DFT results

r2SCAN+rVV10 run on TeF4 in P212121 finished: shear modulus G = 13 GPa, Young modulus = 32 GPa
r²SCAN run on monoclinic copper diphosphide in P2_1/c finished: E_f = -0.17 eV atom⁻¹ [expt.: formation enthalpy -121 kJ/mol (298 K)]